First-principles data

Q: What does rMS-RPBEl give for ordered Si0.5Ge0.5(010) surface [Pnnm, no. 58] (hydrogen-terminated film, 11.8 Å thick) (remark: doubtful: it includes the strain energy of another functional's geometry)?
A: The surface formation energy with respect to the bulk and H2 molecules is 0.177 J m-2.